Calculated properties

Calculations on a vanadium-on-La substitution in hexagonal La2O3 (total magnetization (μB): 0 for q = +2, 1 for q = +1) with HISS + one-dimensional multiphonon theory with HSE06 coupling (remark: from an extrapolated curve; other routes probably dominate; depends on where the coupling is taken; such values missed their lab check badly, and real capture can be far faster) yield an electron trapping cross-section at room temperature, direct multiphonon mechanism, trap charge +2 before capture of 4.3e-20 cm².
With r2SCAN with HSE06 band edges, we obtain for an Er-on-Mg substitution (ErMg) in MgSe4Zn3 [P-43m, cubic] (ordered alloy, under the most favorable growth conditions for the defect, Δμ_Er = -2.82 eV and Δμ_Mg = -1.24 eV relative to the elemental phases) (remark: the guest's 4f shell is frozen; not checked against measurements) an E_form at the VBM (q = +1) of -0.56 eV, an E_form at the VBM (q = -1) of 5.16 eV and an E_form (E_F at midgap) of 0.76 eV.